DFT results

Q: What does r2SCAN give for AlNd3O6 (Cmc21)?
A: The largest coupling of a longitudinal thickness vibration is 0.1 %, the largest longitudinal piezoelectric strain coefficient is 2.5 pC/N, the largest longitudinal piezoelectric stress coefficient is 0.18 C/m², the largest transverse coefficient e31,f of a clamped film is 0.40 C/m², the largest longitudinal piezoelectric voltage coefficient is 19.1 mV m/N and the largest harvesting figure e31,f²/ε is 1.2 GPa.